When RhCuBe2 in P4/mmm, no. 123 is calculated with r2SCAN, from the Fermi surface, the average unscreened plasma frequency is 6.69 eV.
When MgCu6Al6 in Immm, no. 71 is calculated with r2SCAN, from the Fermi surface, the average unscreened plasma frequency is 5.22 eV.
When NiZnAl4 in I41/amd, no. 141 is calculated with r2SCAN, from the Fermi surface, the average unscreened plasma frequency is 6.76 eV.
We ran r2SCAN, from the Fermi surface on Fe2MnAl in I4/mmm and found that its average unscreened plasma frequency is 2.34 eV.
We ran r2SCAN, from the Fermi surface on triclinic Mn4Al11 and found that its average unscreened plasma frequency is 2.46 eV.
We ran r2SCAN, from the Fermi surface on Co2FeSi in Fm-3m and found that its average unscreened plasma frequency is 6.30 eV.
We ran r2SCAN, from the Fermi surface on Mn3Co4Ge in I4/mmm and found that its average unscreened plasma frequency is 2.82 eV.
When SrCaAl4 in F-43m, no. 216 is calculated with r2SCAN, from the Fermi surface, the average unscreened plasma frequency is 5.63 eV.
When hexagonal Ni3Sn is calculated with r2SCAN, from the Fermi surface, the average unscreened plasma frequency is 4.09 eV.
We ran r2SCAN, from the Fermi surface on LaIrSi3 in I4mm, no. 107 and found that its average unscreened plasma frequency is 4.02 eV.
We ran r2SCAN, from the Fermi surface on TiWSi in Pnma, no. 62 and found that its average unscreened plasma frequency is 3.22 eV.
When Ni5Al6 in Immm, no. 71 is calculated with r2SCAN, from the Fermi surface, the average unscreened plasma frequency is 5.01 eV.
We ran r2SCAN, from the Fermi surface on Ir2MnGa in Fm-3m, no. 225 and found that its average unscreened plasma frequency is 4.51 eV.
When Gd2LuNi9 in R3m, no. 160 is calculated with r2SCAN, from the Fermi surface, the average unscreened plasma frequency is 2.41 eV.
When L10 FeNi is calculated with r2SCAN, from the Fermi surface, the average unscreened plasma frequency is 7.41 eV.
We ran r2SCAN, from the Fermi surface on MnRh4 in I4/m, no. 87 and found that its average unscreened plasma frequency is 3.82 eV.